First-principles data

We ran r2SCAN on the (001) surface plane of zirconium cobalt germanide (Zr3CoGe2) in Pnma, orthorhombic (15.6 Å thick film) and found that its DOS within ~0.2 eV of EF is 0.731 states/eV per atom. We ran HISS on the (110) surface plane of Ru-Zn compound RuZn4 in I4/m, tetragonal (4.4 Å thick film) (remark: doubtful: it includes the strain energy of another functional's geometry) and found that its γ_surf is 1.13 J m-2. We ran PET-OMat-S (machine-learned potential) on Cs2MnF2Cl4 in I4/mmm, tetragonal (remark: without LO-TO splitting) and found that its highest optical phonon frequency at Γ is 600 cm-1. We ran HSE06 on the (10-10) surface plane of Ti-Cu-Al compound TiCu2Al in P6_3/mmc, hexagonal (3.5 Å thick film) and found that its calculated energy gap is 0.00 eV.